First-principles data

Crystal; Theory; Remark; Harmonic specific heat at 100 K [J g⁻¹ K⁻¹]; Harmonic specific heat at 150 K [J g⁻¹ K⁻¹]; Harmonic specific heat at 200 K [J g⁻¹ K⁻¹]; Harmonic specific heat at 250 K [J g⁻¹ K⁻¹]; Harmonic specific heat at 300 K [J g⁻¹ K⁻¹]; Harmonic specific heat at 400 K [J g⁻¹ K⁻¹]
amorphous Fe78P12Ta10; DFT (r2SCAN); a learned potential made the glass; 0.207; 0.278; 0.316; 0.336; 0.349; 0.363